Computed values

Crystal & Case & Functional & Remark & Nearest-neighbor distance from the molecule's Ru to inhibitor O [angstrom] & Height of the precursor Ru atom above the topmost heavy atom of the undisturbed layer [angstrom] & sum of the Bader net atomic charges over the adsorbed molecule [e] \\
\hline
a-SiO$_2$ (4.1 OH/nm²) & tricarbonyl(1,3-cyclohexadiene)ruthenium adsorbed on a full inhibitor layer of butylphosphonic acid (bound by BuPO3H2 + OH* → PC4H10O3* + H2O; 3.4 per nm²), less one molecule per cell,, surface cell area 1.45 nm² & r²SCAN+rVV10 & one patch of a glass that a learned potential made; the slab has a lower form & 3.48 & -2.5 & 0.00 \\